Simulation summary

Within r2SCAN+rVV10 with HSE06 band edges, monolayer PdSe2 on Cr(110) (remark: the sheet didn't stay whole; this method failed a lab check: a barrier's change between two contacts, against spectra) is found to have an n-type Schottky barrier height of 1.12 eV and a p-type Schottky barrier height of 1.12 eV. Within r2SCAN+rVV10, a SrHfO3 (001)/LaTaO4 (100) junction is found to have a work of separation of 1.27 J m-2, a closest atomic contact across the interface of 2.39 Å and an interface dipole potential of 0.0956 eV. Within r2SCAN+rVV10, Fm-3m KCl(100) on I-42m Ag2BaGeS4(001) is found to have a work of separation of 0.253 J m-2, a closest atomic contact across the interface of 3.16 Å and an interface dipole potential of -0.878 eV. Within r2SCAN+rVV10, P3221 SiO2(10-11) on P3121 GeO2(01-11), fit 4 is found to have a closest atomic contact across the interface of 1.62 Å. RhTe (10-10) on SrS (100) was studied in r2SCAN+rVV10 with HSE06 band edges (remark: this method failed a lab check: a barrier's change between two metals on one substrate), where its n-type Schottky barrier height equals 2.41 eV and its p-type Schottky barrier height equals 1.01 eV. Within r2SCAN+rVV10 with HSE06 band edges, P41212 Ti5Si4(001) on P21/c HfO2(11-1) (remark: this method failed a lab check: a barrier's change between two metals on one substrate) is found to have an n-type Schottky barrier height of 1.41 eV and a p-type Schottky barrier height of 4.25 eV. Mo on GaAs(001) was studied in r2SCAN with HSE06 band edges (remark: this method failed a lab check: a barrier's change between two contacts on one III–V crystal; this method failed a lab check: a barrier's change between two nitrides or other such compounds on Si or Ge), where its n-type Schottky barrier height equals 0.719 eV and its p-type Schottky barrier height equals 0.507 eV. When Mo on GaAs is measured, the Schottky barrier for electrons is 1.04 eV (300 K, n-type, highest reported value) and the Schottky barrier for holes is 0.575 eV (p++ heavily doped). Within r2SCAN+rVV10 with HSE06 band edges, CaMg2N2 (0001) on top of cubic HfO2 (111) is found to have a valence band offset Ev(film) − Ev(substrate) of 3.00 eV and a conduction band offset Ec(film) − Ec(substrate) of 0.871 eV. Within r2SCAN+rVV10, a hexagonal NbN (10-10)/PbS (100) junction is found to have a closest atomic contact across the interface of 3.07 Å and an interface dipole potential of 1.08 eV. Within r2SCAN+rVV10 with HSE06 band edges, I41/amd HfSiO4(100) on Pnma Ca2GeO4(101) is found to have a valence band offset Ev(film) − Ev(substrate) of -0.354 eV and a conduction band offset Ec(film) − Ec(substrate) of 1.48 eV. CdIn2GeN4 (space group I-42m) was studied in HSE06 hybrid DFT, where its calculated smallest direct band-gap energy Eg,dir equals 1.15 eV and its bandgap calculated with spin–orbit coupling (SOC) equals 1.16 eV. Within HSE06 + SOC, the GaSb0.6875As0.3125/AlSb heterojunction grown on GaSb0.6875As0.3125(001) is found to have a conduction band offset Ec(second layer) − Ec(first layer) of 0.429 eV, a valence band offset Ev(first layer) − Ev(second layer) of 0.185 eV, a calculated band gap Eg of the first layer of 0.605 eV and a calculated band gap Eg of the second layer of 1.22 eV. Within r2SCAN+rVV10, a CoAl (100)/CaS (100) junction (remark: this method failed a lab check: work of separation) is found to have a work of separation of 2.04 J m-2. Within r2SCAN+rVV10 with HSE06 band edges, Ti (10-11) on tetragonal BaTiO3 (100) (remark: this method failed a lab check: a barrier's change between two metals on one substrate) is found to have an n-type Schottky barrier height of 0.0365 eV and a p-type Schottky barrier height of 3.25 eV. MgO2H2 (0001) on top of SrMg2N2 (0001) was studied in r2SCAN+rVV10 with HSE06 band edges, where its valence band offset Ev(film) − Ev(substrate) equals -3.16 eV and its conduction band offset Ec(film) − Ec(substrate) equals 0.437 eV. Sc6In2B (space group Fm-3m) was studied in r2SCAN meta-GGA, where its magnetization M equals 0.00 μB per atom. the NiAl (110)–N-terminated Ta2N (0001) (ε-Fe2N structure) interface was studied in r2SCAN+rVV10, where its work of separation equals 2.24 J m-2, its work of adhesion (limited to the metal's work of cohesion) equals 2.24 J m-2, its Young–Dupré contact angle equals 83.1 degrees and its vertical distance across the interface equals 1.38 Å. Within r2SCAN+rVV10 with HSE06 band edges, Ag (100) on MgSb2O6 (100) (remark: this method failed a lab check: a barrier's change between two metals on one substrate) is found to have an n-type Schottky barrier height of 0.258 eV and a p-type Schottky barrier height of 3.01 eV. Within r2SCAN+rVV10 with HSE06 band edges, ScSi (010) on CaO (100) (remark: this method failed a lab check: a barrier's change between two metals on one substrate) is found to have an n-type Schottky barrier height of 0.720 eV and a p-type Schottky barrier height of 4.59 eV. anatase HfO2 (space group I41/amd) was studied in r2SCAN meta-GGA, where its density ρ equals 8.32 g/cc and its cohesive energy equals 7.78 eV/atom. In the lab, HfO2 (monoclinic, P21/c) shows a cohesive energy of 7.6959 eV per atom (0 K). In the lab, HfO2 (phase not stated) shows a density of 10.108 g/cm³ (X-ray diffraction). the NaNbO3/NaSbO3 heterojunction grown on LaAlO3(001) was studied in a dielectric-dependent hybrid + SOC (remark: this method failed a lab check: barrier for electrons), where its conduction band offset Ec(second layer) − Ec(first layer) equals -0.278 eV. Within HSE06 + SOC, the GaSb0.6875P0.3125/Al0.9375In0.0625P heterojunction grown on In0.082Ga0.918As(001) is found to have a conduction band offset Ec(second layer) − Ec(first layer) of -0.510 eV and a calculated band gap Eg of the second layer of 1.87 eV. Within r2SCAN meta-GGA, the Sn/SiGe (110) interface is found to have an interface energy E_int of 0.559 J m-2. Within r2SCAN+rVV10, a monoclinic MoO2 (10-1)/ZnTe (110) junction (remark: this method failed a lab check: work of separation) is found to have a work of separation of 0.496 J m-2. CoNiSi4 (space group R-3m) was studied in r2SCAN meta-GGA, where its average volume per atom equals 12.7 Å^3/atom. Hf3AlN (001) on Ga2Se3 (010) was studied in r2SCAN+rVV10 with HSE06 band edges (remark: this method failed a lab check: a barrier's change between two metals on one substrate), where its n-type Schottky barrier height equals 0.562 eV and its p-type Schottky barrier height equals 1.49 eV. Within HSE06 hybrid DFT, Cs3NaGe9 (space group P4) is found to have a calculated electronic band gap of 1.51 eV. Within r2SCAN+rVV10 with HSE06 band edges, the Ni (001)–SiO2 (0001) (quartz structure) interface is found to have an n-type Schottky barrier height of 2.50 eV. When Ni on SiO2 (amorphous) is measured, the Schottky barrier for electrons is 3.7 eV (film, zero oxide field, internal photoemission). Within r2SCAN+rVV10, P42/nmc HfO2(100) on F-43m InP(110) is found to have a work of separation of 0.738 J m-2, a closest atomic contact across the interface of 2.07 Å and an interface dipole potential of -1.57 eV. Y0.8Al0.2O0.91N0.39 deposited on 4H-SiC was studied in r2SCAN meta-GGA (remark: a learned potential made the glass), where its density ρ of the insulating film equals 4.68 g/cc and its optical permittivity of the dielectric equals 4.37. Within r2SCAN+rVV10, a NaHF2 (01-12)/GeAsSe (001) junction is found to have a work of separation of 0.172 J m-2, a closest atomic contact across the interface of 3.19 Å and an interface dipole potential of -0.0768 eV. Within r2SCAN with HSE06 band edges, Pd on InGaAs2(110) (remark: this method failed a lab check: a barrier's change between two contacts on one III–V crystal; this method failed a lab check: a barrier's change between two nitrides or other such compounds on Si or Ge) is found to have an n-type Schottky barrier height of 0.0690 eV and a p-type Schottky barrier height of 0.450 eV.